Crystal  Symmetry  Case  Theory  Remark  Result
monoclinic ZrO2  P2_1/c  Y on the Zr site adjacent to C on the O site (Y(Zr)–C(O)), charge +2, spin 1/2, on the O site with 3 Zr at a mean 2.09 Å, about C1 symmetry, nucleus: Zr with 6 O at 2.07 to 2.24 Å and 1 C at 2.31 Å, 2.31 Å from the atom with the most spin  r²SCAN on HSE06 geometries  -  ⁹¹Zr nuclear quadrupole coupling constant (NQCC) 36.5 MHz; Voronoi atomic spin population ρ 0.117 electrons
HfZrO4  Pc  W on Hf's site next to a vacancy of O, polar orthorhombic phase, Hf and Zr in alternate (001) planes, charge 0, spin 1, on the O site with 2 Hf and 2 Zr at a mean 2.19 Å, about C1 symmetry, nucleus: Zr with 6 O at 2.07 to 2.21 Å, 3.33 Å from the atom with the most spin  DD-PBE0 on HSE06 geometries  not checked against measurements  ⁹¹Zr nuclear quadrupole coupling constant (NQCC) -44.3 MHz
bixbyite Y2O3  -  Zr on the Y site adjacent to Ge on the Y site (Zr(Y)–Ge(Y)), charge +1, spin 1/2, on the Y site with 6 O at a mean 2.28 Å and the Y site with 6 O at a mean 2.28 Å, about C1 symmetry, nucleus: Zr with 6 O at 2.00 to 2.21 Å, part of the defect, 3.87 Å from the atom with the most spin  DD-PBE0 on HSE06 geometries  this charge is never the stable one  ⁹¹Zr nuclear quadrupole coupling constant (NQCC) -43.3 MHz; Voronoi atomic spin population ρ 0.005 electrons
ZrSiO4  I41/amd  Y on Zr's site next to a vacancy of O, charge 0, spin 1/2, about Cs symmetry, nucleus: Zr with 7 O at 2.08 to 2.25 Å, 3.14 Å from the atom with the most spin  PBEsol on HSE06 geometries  this charge is never the stable one  ⁹¹Zr nuclear quadrupole coupling constant (NQCC) -44.5 MHz; Voronoi atomic spin population ρ 0.057 electrons
baddeleyite-type HfO2  -  O vacancy defect adjacent to Zr on the Hf site (Vac(O)–Zr(Hf)), charge +1, spin 1/2, on the O site with 3 Hf at a mean 2.08 Å, about C1 symmetry, nucleus: Zr with 6 O at 2.03 to 2.24 Å, part of the defect and with the most spin  r²SCAN on HSE06 geometries  -  ⁹¹Zr nuclear quadrupole coupling constant (NQCC) -56.6 MHz; Voronoi atomic spin population ρ 0.289 electrons
α-quartz SiO2  P3_221  interstitial F atom adjacent to Zr on the Si site (F(i)–Zr(Si)), charge 0, spin 1/2, about C1 symmetry, nucleus: Zr with 4 O at 1.91 to 2.16 Å and 1 F at 2.07 Å, part of the defect, 2.16 Å from the atom with the most spin  PBEsol on HSE06 geometries  the sign means little, as η is near 1  ⁹¹Zr nuclear quadrupole coupling constant (NQCC) -30.2 MHz